First-principles data

compound; space group; case; method; remark; result
H_i in a melt-quenched a-InGaZnO₄ model, dT/dt = -270 K/ps during the quench; -; 168-atom supercell, sample 7, EF at the CBM, referenced to ½H₂; HSE06 (relaxed in HSE06); "a learned potential made the glass; not checked against measurements; includes a lasting rearrangement of the glass"; formation energy E_f at the most favorable site for OH with two neighboring trapped electrons at charge -1 0.33 eV
C-alloyed polar Pca2₁ ZrO₂ with C on 3.12% of cation sites; -; unstressed, a single quasi-random Zr₃₁CO₆₄ supercell, uniform P reversal in which polar and spacer layers trade places; HSE06 on r2SCAN+rVV10 geometries; not checked against measurements; polarization reversal barrier 65.0 meV per formula unit
titanium nitride TiN; Fm-3m; [11-2]-oriented open step on the nitrogen-terminated (111) face, unreconstructed, one layer high, from the vicinal (375) surface with terraces 7.4 Å wide, lowest-energy edge termination in PBEsol at midway chemical potentials, whose least coordinated atom is N with 3 neighbours, with 1 fewer N atom per period than the crystal and its terraces would have, for the Ti atom with 4 neighbours within 2.53 Å; DFT-PBEsol; -; "displacement u⊥ from the bulk lattice site (normal to the vicinal plane, positive outwards) -0.25 Å; average bond length change relative to bulk -7.6 %; centre of the occupied d band (εd − EF) -3.71 eV"
gaseous La(NH2); -; name: amidolanthanum; binary-encounter-Bethe (BEB) theory on Hartree-Fock orbitals with an ωB97M-V threshold; "not checked against measurements; its ionization threshold is unsure; Hartree-Fock's electronic state may differ from DFT's"; "total ionization cross section at an incident electron energy of 50 eV 11.0 Å²; total ionization cross section at an incident electron energy of 70 eV 10.5 Å²; total ionization cross section at an incident electron energy of 100 eV 9.44 Å²; total ionization cross section at an incident electron energy of 200 eV 6.86 Å²; total ionization cross section at an incident electron energy of 500 eV 3.81 Å²; total ionization cross section at an incident electron energy of 1000 eV 2.26 Å²"
the aqueous cleavage of the Si-N bond of Si(NH2)3-NHSiH3 (a cluster model of silicon nitride) by water (helped by NH4⁺); -; 3 further explicit waters, etchant at 1 mol/L, associative path; ωB97M-V/C-PCM//B3LYP-D4; this method missed its lab check; "G_rel of the 4th TS (H transfer, 25 °C, zero at separated reactants) 34.3 kJ/mol; Gibbs free energy of the fourth intermediate (adduct) relative to the separated reactants at 25 °C 26.7 kJ/mol; TS5 Gibbs free energy w.r.t. reactants at infinite separation (H transfer, 25 °C) 40.6 kJ/mol; Gibbs free energy of the fifth intermediate (adduct) relative to the separated reactants at 25 °C 19.8 kJ/mol; Gibbs free energy of TS6 (Si-N bond cleavage) relative to the separated reactants at 25 °C 27.2 kJ/mol; relative Gibbs energy of the post-reaction complex (25 °C, separated reactants as zero) -62.4 kJ/mol"
gas-phase reaction AlH2(MeCp) → AlH + MeCpH; -; MeCpH: 1-methylcyclopentadiene; rev-vdW-DF2//PBE0-D3(BJ); "the same calculation in ωB97M-V missed its lab check on main-group barriers; the saddle lies below the separated products; a bond opens before this saddle, over an unknown barrier"; ΔH‡ at 298 K for one step 184.7 kJ/mol
V_O near the orthorhombic Hf₀.₅Zr₀.₅O₂(100)/amorphous SiO₂ interface; -; in orthorhombic Hf₀.₅Zr₀.₅O₂, 3.0 Å from interface 2, at a mixed 2Hf/1Zr coordinated site; DFT-HSE06; one site in one model; "integrated spin density in charge state +2 0.00 Bohr magnetons; d_min(Hf-Zr) across the vacancy, q = +2 4.06 Å"
dissociative attachment of a free electron to IrO₂Br₂ (gas phase, products IrOBr₂⁻ and O); -; -; B2GP-PLYP-D3(BJ)//ωB97X-D3(BJ); "not checked against measurements; spin-contaminated"; thermochemical threshold at 0 K 0.46 eV
amorphous In-Ga-Zn oxide (In:Ga:Zn = 5:1:6); -; "Zn atom (bonded to 4 O; to 5 O without the defect; 3.97 Å from the defect) at an O vacancy holding one H (charge +1; as H on metal; the missing O was bonded to 1 In, 1 Ga and 2 Zn; nearest metals Zn at 1.9 Å, In at 2.0 Å, Ga at 2.9 Å, Zn at 3.5 Å and Zn at 3.6 Å)"; HSE06 on r2SCAN geometries; "such values missed their lab check; a learned potential made the glass; includes a lasting rearrangement of the glass"; QCC C_Q for Zn-67 26.3 MHz
a Si dangling bond (backed by three N) with added Cl near the interface of SiO2 on Si3N4; -; 6.8 Å into the amorphous Si3N4 from interface 1; DFT-HSE06; one site in one model; "integrated spin density in charge state +1 1 Bohr magnetons; shortest bond length of the Cl atom, to Si, charge state +1 2.108 Å; atomic charge of Cl in the intrinsic atomic orbital basis, charge state +1 -0.18 e; highest Hirshfeld atomic spin density, on N, q = +1 0.58 Bohr magnetons"
gas-phase reaction SiCl3N(C(CH3)(NCH3))(CH3) → SiCl3NC(CH3)(NCH3) + CH3; -; -; rev-vdW-DF2//PBE0-D3(BJ); not checked against measurements; reaction enthalpy at 298 K 348.5 kJ/mol
iridium tin boride Ir₆Sn₅B₂; P-62m; geometry optimized at the r²SCAN level; r2SCAN + SOC + Boltzmann transport with a constant mean free path; not checked against measurements; "orbital magnetoresistance with the field perpendicular to the current (three-axis average, field × mean free path = 100 T nm) 4.3 %; orbital magnetoresistance with the field perpendicular to the current (three-axis average, field × mean free path = 1000 T nm) 100 %; longitudinal orbital MR (three-axis average, field × mean free path = 100 T nm) 2.3 %; longitudinal orbital MR (three-axis average, field × mean free path = 1000 T nm) 33 %"
CHF3 adsorbed on bare monoclinic ZrO2(-111); -; coverage 0.75 per nm², intact; r2SCAN+rVV10; -; "distortion energy of the surface on adsorption 0.06 eV; adsorbate strain energy (distortion/interaction analysis) 0.05 eV; interaction term of the adsorption energy, with adsorbate and surface in their deformed geometries -0.84 eV; nonlocal dispersion contribution to the adsorption energy -0.23 eV; ΔZPE_ads 0.02 eV; maximum harmonic frequency of the adsorbate 3042 cm-1"
the reaction Ru(CH3C(O)CHC(CH2)O)(acac)* → Ru(acac)* + CH3C(O)CHC(CH2)O* on Ru(10-11); -; acac: acetylacetonate; optB88-vdW//rev-vdW-DF2; the same calculation in rev-vdW-DF2 missed its lab check; energy barrier for the surface reaction from the adsorbed initial state 1.46 eV
F/Si(100)-(2×1) (two F per dimer, one on each atom); -; one impact of a neutral 50 eV Ar atom, incident along the normal, on a line that passes 1.31 Å from Si 2.5 Å below the top and 0.63 Å from Si 3.9 Å below the top, slab at 0 K, depths below the host's highest atom, negative above it; r2SCAN molecular dynamics; one trajectory, not a mean; "increase in potential energy at t = 0.8 fs -0.02 eV; increase in potential energy at t = 5 fs 0.07 eV; increase in potential energy at t = 9.2 fs 0.49 eV; increase in potential energy at t = 13.4 fs 1.31 eV; increase in potential energy at t = 17.7 fs 1.55 eV; increase in potential energy at t = 21.9 fs 1.26 eV"
gaseous NiCl(OH); -; name: chloro(hydroxo)nickel; binary-encounter-Bethe (BEB) theory on Hartree-Fock orbitals with an ωB97M-V threshold; "not checked against measurements; Hartree-Fock's electronic state may differ from DFT's"; "total ionization cross section at an incident electron energy of 12 eV 0.156 Å²; total ionization cross section at an incident electron energy of 15 eV 1.00 Å²; total ionization cross section at an incident electron energy of 20 eV 2.62 Å²; total ionization cross section at an incident electron energy of 30 eV 4.91 Å²; total ionization cross section at an incident electron energy of 50 eV 7.01 Å²; total ionization cross section at an incident electron energy of 70 eV 7.62 Å²"
hydroxylated monoclinic HfO₂(-111) with 2.3 terminal OH, 2.3 bridging OH and 2.3 H₂O per nm², with WF₆ adsorbed; -; adsorbed as the whole molecule, 0.76 per square nanometre; rev-vdW-DF2//r2SCAN+rVV10; "not checked against measurements; a bond of the surface opens"; adsorption energy, defined as E(adsorbate/surface) − E(surface) − E(free adsorbate) -1.97 eV
MoF₄⁺ + H + 2e⁻ channel in electron ionization of gaseous MoHF₄; -; -; CCSD(T)//ωB97X-D3(BJ); not checked against measurements; thermochemical threshold at 0 K 11.34 eV
the bcc W(110) / 4 atomic planes of bcc Mo(110) / bcc W(110) junction; -; listed from the bottom up, strained by up to 0.4%, close-packed rows parallel; DFT-r2SCAN; an idealized interface; "net Bader charge per unit area of the lower W -0.7 e/nm²; σ_Bader(Mo) 1.3 e/nm²; electrons lost per unit area by the upper W (Bader analysis, negative if gained) -0.7 e/nm²"
transition state of the gas-phase reaction HfCp2Cl2 + cyclo[NHSiH2NHSiH2] → Hf(cyclo[NSiH2NHSiH2])CpCl2 + CpH; -; "singlet path; second reactant: a molecular model of a silazane ring of two Si; surface modeled: silicon nitride"; ωB97X-D3(BJ); -; "length of the forming H–C bond 1.32 Å; Mayer bond order between the bond-forming H and C atoms 0.58"
the aqueous cleavage of the Si-N bond of Si(NH2)2F-NHSiH3 (a cluster model of silicon nitride) by NH3; -; 3 further explicit waters, etchant at 1 mol/L, associative path; PBE0-D3(BJ)/SMD//B3LYP-D4; "this method missed its lab check; probably overstates the barrier, as another protonated group would leave first; ωB97M-V's Si-N barriers are far below those from measured etch rates"; "effective activation Gibbs energy at 25 °C (maximum rise above the lowest preceding minimum, reactants included) 91.6 kJ/mol; log₁₀(k_TST/s⁻¹) per bond (25 °C, [etchant] = 1 M) -3.3"
MoP; P-6m2; free-standing 1.11 nm thick (0001) film, 7 atomic layers, both faces Mo-terminated, with 5.5 F atoms/nm² adsorbed in an ordered layer on the top face, 300 K, current along [11-20]; PBEsol on rescaled r2SCAN geometries; "not checked against measurements; functionals differ widely on its moments"; "width-normalized ballistic conductance at ΔEF = -0.2 eV 9.09 G₀/nm; width-normalized ballistic conductance at ΔEF = -0.1 eV 8.94 G₀/nm; width-normalized ballistic conductance at ΔEF = +0.1 eV 7.34 G₀/nm; width-normalized ballistic conductance at ΔEF = +0.2 eV 6.86 G₀/nm"
α-quartz SiO₂; -; Se_O, charge -1, spin 1/2, about C1 symmetry, nucleus: O with 2 Si at 1.60 to 1.62 Å, 4.09 Å from the atom with the most spin; PBEsol on HSE06 geometries; this charge is never the stable one; "¹⁷O hyperfine coupling (Axx + Ayy + Azz)/3 -12.1 MHz; A_dip(¹⁷O) (A∥ = A_iso + 2A_dip) -0.60 MHz; nuclear quadrupole coupling constant of ¹⁷O -4.77 MHz; Voronoi atomic spin population ρ 0.007 electrons"
gaseous Ru(allyl)I; -; name: (allyl)iodoruthenium; ωB97M-V//ωB97X-D3(BJ); a ground state's spin is unsure; ΔE_relax (cation, neutral geometry → cation geometry) -0.27 eV
otherwise adsorbate-free Si(001)-(2×1) capped by one monolayer of Ge; -; "reaction SiHCl2* → SiHCl* + Cl* (decomposition of an adsorbed fragment; the group's Cl moves to a surface Ge atom that is three or more bonds from its site, and its Si atom bonds to a surface Ge atom that is two bonds from its site) at the two atoms of one dimer (Ge-SiHCl2 and Ge-H), lateral cell area of 2.36 nm²"; transition-state theory on HSE06-D3(BJ)//r2SCAN+rVV10; "r2SCAN+rVV10 missed its lab check on barriers; a state with two lone dangling bonds may have a lower, spin-polarized form"; "log10 of k in 1/s for the activated step at a temperature of 400 °C 5.7; log10 of k in 1/s for the activated step at a temperature of 600 °C 7.2; log10 of k in 1/s for the activated step at a temperature of 800 °C 8.2; log10 of k in 1/s for the activated step at a temperature of 1000 °C 8.8"
In2O3 (Ia-3) with Mo on 6.25% of the In sites (1.9×10²¹ cm⁻³); -; periodic array of neutral dopants, site beside 6 O, at the undoped r2SCAN lattice, site symmetry -3, no spin-orbit coupling; HSE06 on r2SCAN geometries; "not checked against measurements; another form is close in energy, and other methods may prefer it"; "valence-band shift ΔEv relative to the undoped crystal, aligned at the host cores -0.046 eV; valence-band-edge spectral weight after doping 85 %; Mo character of the VBM 0.5 %; minority-minus-majority spin splitting of the valence band maximum (VBM) 0.036 eV"
adsorbed Bi monomer on graphene; -; adsorbed without reacting with the surface; DFT-PBEsol; the same calculation in r2SCAN+rVV10 missed its lab check; energy gain on adsorption of an isolated atom, E(slab) + E(free atom) − E(adatom/slab) 0.04 eV
gaseous Ti(SH)4; -; name: tetrakis(sulfanyl)titanium; ωB97M-V//ωB97X-D3(BJ); not checked against measurements; "vertical ionization potential 9.84 eV; adiabatic IP 9.10 eV; electron affinity at the fixed neutral geometry 2.12 eV"
BN; F-43m; interstitial N, charge +1, spin 1, about D2d symmetry, nucleus: B with 4 N at 1.49 to 1.57 Å, 1.49 Å from the atom with the most spin, mean of 4 alike; PBEsol on HSE06 geometries; -; "isotropic hyperfine parameter a for ¹¹B 10.2 MHz; b(¹¹B) (A∥ = a + 2b) 4.32 MHz; ¹¹B quadrupolar coupling constant CQ 0.98 MHz; Voronoi atomic spin population ρ 0.041 electrons"
BPSG with an atomic ratio B:P:Si = 3:2:14 (modeled as Si₂₈B₆P₄O₇₅); -; reaction P-O + NH3 → P-NH2 + H-O of one molecule with one P-O bond, product of attack on P bonded to 4 O at one representative 1.56 Å bond, leaving O bonded to 1 P and 1 Si, 151° bond angle at that O; r2SCAN+rVV10; the glass is a bond-switching model; "Bader charge on P at the site of attack 3.71 e; Bader effective charge of the departing O atom -1.51 e; AIM charge on the nitrogen atom from the reactant molecule -1.64 e; q_Bader(transferred H) 0.70 e"
gas-phase dissociative electron attachment e⁻ + Ge(CH2Ph)Cl3 → Ge(CH2Ph)Cl2 + Cl⁻; -; -; PBE0-D3(BJ)//ωB97X-D3(BJ); not checked against measurements; thermochemical threshold at 0 K 0.38 eV
clean α-Al₂O₃(0001) surface; -; "surface O atom (bonded to 5 Al; 2.2 Å below the adsorbate-free surface's top heavy atom; one of 2 alike) beside intact adsorbed MgCp2, at a coverage of 0.73/nm²"; HSE06 ΔSCF on r2SCAN+rVV10 geometries; "its lab check passed, but had no case like this; partly dissociated, with a bond stretched by over 18%"; "binding energy Eb of the oxygen 1s level with respect to the vacuum level of the surface without adsorbates (calibrated to one measured line) 535.58 eV; O 1s BE shift from the substrate signal 0.34 eV"